{"compound": "Ni grown pseudomorphically on Pd(111)", "method": "rev-vdW-DF2", "remark": "the same calculation in r2SCAN+rVV10 missed its lab check on wetting; the program warned about an electronic state", "adsorption energy per atom of the first monolayer, free-atom reference (positive = exothermic) [eV]": 4.44}
{"compound": "V grown pseudomorphically on Au(111)", "method": "PBEsol", "remark": "the same calculation in r2SCAN+rVV10 missed its lab check on wetting; the program warned about an electronic state", "adsorption energy per atom of the first monolayer, free-atom reference (positive = exothermic) [eV]": 4.72}
{"compound": "pseudomorphic Pd on clean TaC(100)", "method": "RPBE", "remark": "the same calculation in r2SCAN+rVV10 missed its lab check on wetting", "adsorption energy per atom of the first monolayer, free-atom reference (positive = exothermic) [eV]": 3.01}
{"compound": "pseudomorphic Ni on Rh(100)", "method": "rev-vdW-DF2", "remark": "the same calculation in r2SCAN+rVV10 missed its lab check on wetting; the program warned about an electronic state", "adsorption energy per atom of the first monolayer, free-atom reference (positive = exothermic) [eV]": 4.92}
{"compound": "Pt grown pseudomorphically on Au(110)", "method": "rev-vdW-DF2", "remark": "the same calculation in r2SCAN+rVV10 missed its lab check on wetting; the program warned about an electronic state", "adsorption energy per atom of the first monolayer, free-atom reference (positive = exothermic) [eV]": 5.19}
{"compound": "pseudomorphic Pt/WC(0001) with a clean, W-terminated substrate", "method": "rev-vdW-DF2", "remark": "the same calculation in r2SCAN+rVV10 missed its lab check on wetting; the program warned about an electronic state", "adsorption energy per atom of the first monolayer, free-atom reference (positive = exothermic) [eV]": 6.99}
{"compound": "Pd grown pseudomorphically on Ti(0001)", "method": "RPBE", "remark": "the same calculation in r2SCAN+rVV10 missed its lab check on wetting; the slab's magnetism may be an artefact", "adsorption energy per atom of the first monolayer, free-atom reference (positive = exothermic) [eV]": 4.39, "energy per film atom to move the first monolayer from on top of the substrate to just below its top layer [eV]": 0.63}
{"compound": "V grown pseudomorphically on Mo(110)", "method": "PBEsol", "remark": "the same calculation in r2SCAN+rVV10 missed its lab check on wetting; the program warned about an electronic state", "adsorption energy per atom of the first monolayer, free-atom reference (positive = exothermic) [eV]": 6.15}
{"compound": "pseudomorphic V on monolayer h-BN", "method": "rev-vdW-DF2", "remark": "the same calculation in r2SCAN+rVV10 missed its lab check on wetting; the program warned about an electronic state", "adsorption energy per atom of the first monolayer, free-atom reference (positive = exothermic) [eV]": 4.23}
{"compound": "Pd grown pseudomorphically on Al(100)", "method": "RPBE", "remark": "the same calculation in r2SCAN+rVV10 missed its lab check on wetting", "adsorption energy per atom of the first monolayer, free-atom reference (positive = exothermic) [eV]": 4.23, "energy per film atom to move the first monolayer from on top of the substrate to just below its top layer [eV]": -0.23}
{"compound": "Nb grown pseudomorphically on Pd(110)", "method": "rev-vdW-DF2", "remark": "the same calculation in r2SCAN+rVV10 missed its lab check on wetting; the program warned about an electronic state", "adsorption energy per atom of the first monolayer, free-atom reference (positive = exothermic) [eV]": 7.47}
{"compound": "pseudomorphic Pb on clean ZrN(100)", "method": "PBEsol", "remark": "the same calculation in r2SCAN+rVV10 missed its lab check on wetting; the program warned about an electronic state", "adsorption energy per atom of the first monolayer, free-atom reference (positive = exothermic) [eV]": 3.28}
{"compound": "Nb grown pseudomorphically on Ag(111)", "method": "PBEsol", "remark": "the same calculation in r2SCAN+rVV10 missed its lab check on wetting; the program warned about an electronic state", "adsorption energy per atom of the first monolayer, free-atom reference (positive = exothermic) [eV]": 6.59}
{"compound": "Ni grown pseudomorphically on Ag(100)", "method": "rev-vdW-DF2", "remark": "the same calculation in r2SCAN+rVV10 missed its lab check on wetting; the program warned about an electronic state", "adsorption energy per atom of the first monolayer, free-atom reference (positive = exothermic) [eV]": 3.67}
{"compound": "V grown pseudomorphically on Ta(100)", "method": "PBEsol", "remark": "the same calculation in r2SCAN+rVV10 missed its lab check on wetting; the program warned about an electronic state", "adsorption energy per atom of the first monolayer, free-atom reference (positive = exothermic) [eV]": 5.94}
{"compound": "pseudomorphic Pt on 1L-WSe₂", "method": "PBEsol", "remark": "the same calculation in r2SCAN+rVV10 missed its lab check on wetting; the program warned about an electronic state", "adsorption energy per atom of the first monolayer, free-atom reference (positive = exothermic) [eV]": 3.88}
{"compound": "pseudomorphic Pt on bare Ta-terminated theta-TaN(0001)", "method": "rev-vdW-DF2", "remark": "the same calculation in r2SCAN+rVV10 missed its lab check on wetting; the program warned about an electronic state", "adsorption energy per atom of the first monolayer, free-atom reference (positive = exothermic) [eV]": 7.37}
{"compound": "V grown pseudomorphically on Pd(110)", "method": "PBEsol", "remark": "the same calculation in r2SCAN+rVV10 missed its lab check on wetting; the program warned about an electronic state", "adsorption energy per atom of the first monolayer, free-atom reference (positive = exothermic) [eV]": 6.06}
{"compound": "V grown pseudomorphically on Rh(100)", "method": "rev-vdW-DF2", "remark": "the same calculation in r2SCAN+rVV10 missed its lab check on wetting; the program warned about an electronic state", "adsorption energy per atom of the first monolayer, free-atom reference (positive = exothermic) [eV]": 5.67}
{"compound": "Pt grown pseudomorphically on Ti(0001)", "method": "PBEsol", "remark": "the same calculation in r2SCAN+rVV10 missed its lab check on wetting; the program warned about an electronic state; the slab's magnetism may be an artefact", "adsorption energy per atom of the first monolayer, free-atom reference (positive = exothermic) [eV]": 7.83}
{"compound": "pseudomorphic Pd on bare ZrN(100)", "method": "r2SCAN+rVV10", "remark": "this method missed its lab check on wetting", "adsorption energy per atom of the first monolayer, free-atom reference (positive = exothermic) [eV]": 3.90}
{"compound": "Ni grown pseudomorphically on V(110)", "method": "rev-vdW-DF2", "remark": "the same calculation in r2SCAN+rVV10 missed its lab check on wetting; the program warned about an electronic state", "adsorption energy per atom of the first monolayer, free-atom reference (positive = exothermic) [eV]": 5.35}
{"compound": "Pt grown pseudomorphically on Ir(100)", "method": "rev-vdW-DF2", "remark": "the same calculation in r2SCAN+rVV10 missed its lab check on wetting; the program warned about an electronic state", "adsorption energy per atom of the first monolayer, free-atom reference (positive = exothermic) [eV]": 6.41}
{"compound": "pseudomorphic Pt on Fe(100)", "method": "rev-vdW-DF2", "remark": "the same calculation in r2SCAN+rVV10 missed its lab check on wetting; the program warned about an electronic state", "adsorption energy per atom of the first monolayer, free-atom reference (positive = exothermic) [eV]": 6.61}
{"compound": "pseudomorphic Pt on Ag(111)", "method": "rev-vdW-DF2", "remark": "the same calculation in r2SCAN+rVV10 missed its lab check on wetting; the program warned about an electronic state", "adsorption energy per atom of the first monolayer, free-atom reference (positive = exothermic) [eV]": 5.61}
{"compound": "Pt grown pseudomorphically on Zr(0001)", "method": "rev-vdW-DF2", "remark": "the same calculation in r2SCAN+rVV10 missed its lab check on wetting; the program warned about an electronic state", "adsorption energy per atom of the first monolayer, free-atom reference (positive = exothermic) [eV]": 7.04}
{"compound": "V grown pseudomorphically on Pt(110)", "method": "rev-vdW-DF2", "remark": "the same calculation in r2SCAN+rVV10 missed its lab check on wetting; the program warned about an electronic state", "adsorption energy per atom of the first monolayer, free-atom reference (positive = exothermic) [eV]": 6.40}
{"compound": "V grown pseudomorphically on Fe(110)", "method": "rev-vdW-DF2", "remark": "the same calculation in r2SCAN+rVV10 missed its lab check on wetting; the program warned about an electronic state", "adsorption energy per atom of the first monolayer, free-atom reference (positive = exothermic) [eV]": 5.56}
{"compound": "Nb grown pseudomorphically on Ti(0001)", "method": "PBEsol", "remark": "the same calculation in r2SCAN+rVV10 missed its lab check on wetting; the program warned about an electronic state; the slab's magnetism may be an artefact", "adsorption energy per atom of the first monolayer, free-atom reference (positive = exothermic) [eV]": 7.47}
{"compound": "pseudomorphic Ni on Cu(110)", "method": "rev-vdW-DF2", "remark": "the same calculation in r2SCAN+rVV10 missed its lab check on wetting; the program warned about an electronic state", "adsorption energy per atom of the first monolayer, free-atom reference (positive = exothermic) [eV]": 4.38}
{"compound": "Pd grown pseudomorphically on Zn(0001)", "method": "RPBE", "remark": "the same calculation in r2SCAN+rVV10 missed its lab check on wetting", "adsorption energy per atom of the first monolayer, free-atom reference (positive = exothermic) [eV]": 3.09, "energy per film atom to move the first monolayer from on top of the substrate to just below its top layer [eV]": -0.41}
{"compound": "pseudomorphic Pt on bare TiC(100)", "method": "PBEsol", "remark": "the same calculation in r2SCAN+rVV10 missed its lab check on wetting; the program warned about an electronic state", "adsorption energy per atom of the first monolayer, free-atom reference (positive = exothermic) [eV]": 6.08}